First-principles data

* clinopyroxene calcium magnesium disilicate, [010] axis strained uniaxially by -0.75%: DFT-PBE energy relative to the unstrained structure 0.279 meV/atom, σ_uniaxial (tensile > 0) -0.962 GPa
* TaGe (Cmmm, orthorhombic): DFT-r2SCAN ρ 10.89 g/cm3, mean nearest-neighbour distance 2.594 Å, a-axis length 2.965 Å, b lattice parameter 5.028 Å, length of lattice vector c 5.189 Å, avg. NN distance at the Ta site (4 neighbors) 2.756 Å